Computed values

Calculations on double perovskite calcium orthotellurate with r2SCAN+rVV10 yield a crystal density of 4.44 g/cm3, an E_hull (compound itself excluded from the hull) of -75 meV atom⁻¹ and a cohesive energy (E_coh) of 5.31 eV atom⁻¹.

With AMSET (on r2SCAN's bands), we obtain for ordered GaSe0.5S0.5 (P-3m1, No. 164) a μe in the photovoltaic cell of 91.2 cm²/(V s) and a hole mobility in the cell of 82.1 cm²/(V s).

Calculations on a (211) slab of ordered InSb0.5P0.5 (I-42d, No. 122) with DFT-r2SCAN yield an E_surf of 0.62 J/m^2.

Calculations on InTeSe (P2_1/c, No. 14) with G0W0 with the Wannier-Mott model (from r2SCAN) (remark: estimated for the indirect exciton, with the direct one at 1.46 eV, and with the binding by the Wannier-Mott model) yield a computed optical bandgap at the G0W0/BSE level of 1.32 eV.

With r2SCAN+U, we obtain for Cr8O21 (P-1, No. 2) a ΔHf of -1.69 eV atom⁻¹. Experiment gives it a formation enthalpy of -4677.7 kJ/mol (298 K).

With r2SCAN+rVV10, we obtain for C4H7O4N7 (P-1) a net spin moment of 0.00 Bohr magnetons per atom.

With DFT-HSE06, we obtain for aluminium selenide (R-3c, No. 167) a computed VBM–CBM gap of 2.12 eV. Experimentally, Al2Se3 (defect wurtzite, P63mc) has a band gap of 3.1 eV (300 K).

Calculations on tolovkite (IrSbS) (P213) with DFT-r2SCAN yield a bulk modulus K of 151 GPa.

With diffusion Monte Carlo on cohesion (with LDA's fixed nodes), we obtain for Cs2LiScCl6 (R-3m) a DMC atomization energy per atom of 3.92 eV atom⁻¹.

With r2SCAN+U, we obtain for Ni3O4 (Cmmm, No. 65) a G of 89 GPa and a Young's modulus of 226 GPa.

Calculations on K2MnO4 (Pnma) with r2SCAN+U yield a bulk modulus K of 31 GPa.

With the RPA on formation and cohesion (on r2SCAN's orbitals), we obtain for La2Rh3Ga (R-3m, No. 166) a RPA energy of formation ΔEf of -0.757 eV atom⁻¹.